When GeSc2Se2Te2 [Pmm2] (+1.5% biaxial strain parallel to (010)) is calculated with PBE, the maximum distance from Te to its first-shell neighbors is 3.019 Å and the strain along the (010) plane normal is -0.407 %.